| formula | space group | system | theory | remark | vacancy–solute binding energy, positive for attraction [eV] |
|---|---|---|---|---|---|
| Al3Ni2 | P-3m1 | vacancy-mediated migration of Hf, substitutional on the Al site, paired with V_Al | optB86b-vdW on r2SCAN geometries | not checked against measurements; the host rearranges differently round the pair and the lone vacancy; in the lowest pair an atom of Ni has filled the Al vacancy and left its own site empty | 0.74 |
| Ti2CN | I41/amd | vacancy-mediated migration of Hf, ordered compound, not a random alloy, X_Ti–V_Ti pair (X = migrating atom) | r2SCAN | not checked against measurements | 0.15 |
| AlOs | Pm-3m | vacancy-mediated migration of La, substitutional on the Al site, paired with V_Al | r2SCAN | not checked against measurements; in the lowest pair an atom of Os has filled the Al vacancy and left its own site empty | 1.40 |
| RhAl | Pm-3m | Ag migration by the vacancy mechanism, on Al's site, paired with a vacancy of Al | RPBE on r2SCAN geometries | not checked against measurements | -0.14 |
| Pd2Si | P-62m | vacancy-mediated migration of Pt, substitutional on the Pd site, paired with V_Pd | optB86b-vdW on r2SCAN geometries | not checked against measurements | 0.15 |
| RuTi | Pm-3m | Mn migration by the vacancy mechanism, on Ti's site, paired with a vacancy of Ti | r2SCAN | not checked against measurements; may not be converged with the cell's size | -0.23 |
| VN | P-6m2 | Au migration by the vacancy mechanism, on N's site, paired with a vacancy of N | RPBE on r2SCAN geometries | not checked against measurements | 1.16 |
| CoSi2 | Fm-3m | vacancy-mediated migration of Ga, substitutional on the Si site, paired with V_Si | PBEsol on r2SCAN geometries | not checked against measurements; a structure wasn't relaxed in its final electronic state | 0.10 |
| NiSi2 | Fm-3m | vacancy-mediated migration of Hf, substitutional on the Ni site, paired with V_Ni | RPBE on r2SCAN geometries | not checked against measurements; the host rearranges differently round the pair and the lone vacancy; in the lowest pair an atom of Si has filled the Ni vacancy and left its own site empty | 1.44 |
| TiSi | Pnma | Co migration by the vacancy mechanism, on Ti's site, paired with a vacancy of Ti, axes b < c < a | RPBE on r2SCAN geometries | not checked against measurements | 0.38 |
| WC | P-6m2 | vacancy-mediated migration of Bi, substitutional on the C site, paired with V_C | PBEsol on r2SCAN geometries | not checked against measurements | 0.33 |